Compound & Symmetry & System & Method & Remark & Result \\
\hline
Cd3S2Te & Imm2 & (100) surface, 8.5 Å film & PBEsol+D3(BJ) & - & VBM depth below vacuum 5.8 eV \\
Sn2Si5C4Ge3 & P1 & neutral Si vacancy (site 2 of 5), 28-atom cell, from the pure elements & DFT (LDA) & doubtful: it includes the strain energy of another functional's geometry & formation energy E$_f$ 0.5 eV \\